Computed values

| Formula | System | Method | Remark | Result |
|---|---|---|---|---|
| 180° polarization domain wall with (100) as its wall plane in ferroelectric tetragonal PbTiO3 | equibiaxial strain of +1% transverse to the polar axis | LDA on r2SCAN+rVV10 geometries | not checked against measurements; may not be converged with the cell's length | barrier for the whole wall to move one step 82.7 mJ/m² |
| 180° polarization domain wall with (100) as its wall plane in ferroelectric tetragonal KNbO3 | equibiaxial strain of -3% transverse to the polar axis | r2SCAN+rVV10 | not checked against measurements; the path didn't fully converge | barrier for the whole wall to move one step 327.8 mJ/m² |
| 180° polarization domain wall with (110) as its wall plane in ferroelectric tetragonal BaTiO3 | equibiaxial strain of -0.5% transverse to the polar axis | LDA on r2SCAN+rVV10 geometries | not checked against measurements; the cell's two walls may interact; may not be converged with the cell's length | barrier for the whole wall to move one step 31.2 mJ/m² |
| the 180° domain wall on (10-10) in wurtzite BN | the zigzag inversion boundary IDB* | LDA on r2SCAN+rVV10 geometries | not checked against measurements; the path didn't fully converge | barrier for the whole wall to move one step 1662.1 mJ/m² |
| w-AgI with a 180° domain wall on (10-10) | IDB* (zigzag) inversion domain wall, biaxial strain -3% normal to the polar axis | GGA-PBEsol | not checked against measurements; a lower form on the path isn't counted | barrier for the whole wall to move one step 92.3 mJ/m² |
| 180° domain wall on (010) in polar orthorhombic (Pca21) HfO2 | with the tetragonal pattern reversed and the polar layers shifted by half a cell, at +2% biaxial strain across the polar axis | r2SCAN+rVV10 | not checked against measurements; the path didn't fully converge | barrier for the whole wall to move one step (with oxygen staying in its cation tetrahedron) 295.6 mJ/m² |
| 180° domain wall on (010) in polar orthorhombic (Pca21) ZrO2 | with the tetragonal pattern reversed and the polar layers shifted by half a cell, strained across the polar axis by +3% along a and 0% along b | GGA-PBEsol | not checked against measurements; the path didn't fully converge | barrier for the whole wall to move one step (with oxygen staying in its cation tetrahedron) 324.7 mJ/m² |